r2SCAN gives Ti2W2AlC3 [P3m1] (under uniaxial strain of +1% in the [0001] direction) an average lateral strain of -0.207 %.

PBEsol gives HfZrSi2O8 [I-4] (under uniaxial strain of -2% in the [001] direction) an average lateral strain of 0.506 %.

PBEsol predicts that ScLuO3 [P3m1] (-3% uniaxial strain along [1-100]) has an average lateral strain of 1.735 %.

PBE gives Ag9InSnSb [P4mm] (under uniaxial strain of +1.6% in the [110] direction) an average lateral strain of -0.534 %.

PBEsol predicts that L10 PdZn [P4/mmm] (under uniaxial strain of -1.6% in the [001] direction) has an average lateral strain of 0.671 %.

PBE+D3(BJ) predicts that W4S7Se [P3m1] (+0.8% uniaxial strain along [1-100]) has an average lateral strain of -0.130 %.

PBEsol gives In3GaP4 [R3m] (under uniaxial strain of -1.5% in the [0001] direction) an average lateral strain of 0.363 %.

PBEsol predicts that tetragonal Tl2Ba2CuO6 (under uniaxial strain of -1.5% in the [001] direction) (remark: doubtful) has an average lateral strain of 0.542 %.

PBEsol gives In6AlAs7 [I-4m2] (under uniaxial strain of -3% in the [110] direction) an average lateral strain of 1.102 %.

r2SCAN predicts that MgHfHg6 [P-6m2] (-2.25% uniaxial strain along [0001]) has an average lateral strain of 0.982 %.

PBEsol predicts that KNa3In2Al2 [P-4m2] (under uniaxial strain of +0.5% in the [110] direction) has an average lateral strain of -0.133 %.

r2SCAN gives LaPt5 [P6/mmm] (+0.8% uniaxial strain along [1-100]) an average lateral strain of -0.248 %.

PBE predicts that Cd6HgTe7 [R3m] (under uniaxial strain of -3% in the [0001] direction) has an average lateral strain of 0.858 %.

PBE gives InBN2 [P-4m2] (under uniaxial strain of +0.5% in the [110] direction) an average lateral strain of -0.154 %.

r2SCAN gives Ga6AlP2As5 [R3m] (under uniaxial strain of -2% in the [0001] direction) an average lateral strain of 0.379 %.

PBE+D3(BJ) gives Zr2SSeTe2 [P3m1] (-1% uniaxial strain along [1-100]) an average lateral strain of 0.342 %.

PBEsol gives Ba2YTaO6 [P4/mmm] (under uniaxial strain of +1% in the [110] direction) an average lateral strain of -0.183 %.

rev-vdW-DF2 predicts that SnCd3Se2Te2 [P4mm] (under uniaxial strain of -1.6% in the [110] direction) has an average lateral strain of 0.408 %.

PBEsol predicts that tetragonal BaTiO3 [P4mm] (under uniaxial strain of +0.5% in the [001] direction) has an average lateral strain of -0.108 %.

PBEsol gives 21R-SiC (under uniaxial strain of -1% in the [0001] direction) an average lateral strain of 0.100 %.

r2SCAN predicts that Ba2TiSnO6 [P4/mmm] (+2% uniaxial strain along [001]) has an average lateral strain of -0.481 %.

r2SCAN+rVV10 gives h-BN [P63/mmc] (+2% uniaxial strain along [0001]) an average lateral strain of 0.006 %.

PBEsol predicts that Ge3Si [P3m1] (+1.2% uniaxial strain along [1-100]) has an average lateral strain of -0.241 %.

PBE gives MgZn5O6 [P-3m1] (under uniaxial strain of -3% in the [11-20] direction) an average lateral strain of 0.981 %.

PBE predicts that PtAgCu2 [R-3m] (under uniaxial strain of -0.8% in the [0001] direction) has an average lateral strain of 0.215 %.

PBEsol gives Sc3AlN4 [R-3m] (under uniaxial strain of -2.4% in the [0001] direction) an average lateral strain of 0.461 %.

PBE+D3(BJ) gives WS2 [P63/mmc] (under uniaxial strain of +3% in the [1-100] direction) an average lateral strain of -0.485 %.

PBE+D3(BJ) predicts that VSnS4 [P-3m1] (under uniaxial strain of +1% in the [1-100] direction) has an average lateral strain of -0.311 %.

r2SCAN gives AuCuSn2 [P3m1] (under uniaxial strain of +2% in the [0001] direction) an average lateral strain of -0.530 %.

PBEsol predicts that Ca2NH [P-3m1] (under uniaxial strain of -1% in the [0001] direction) has an average lateral strain of 0.018 %.

PBE predicts that RhCo2 [P-6m2] (under uniaxial strain of +1% in the [0001] direction) has an average lateral strain of -0.211 %.

PBEsol gives ScGaO3 [P63/mmc] (under uniaxial strain of +2% in the [0001] direction) an average lateral strain of -0.590 %.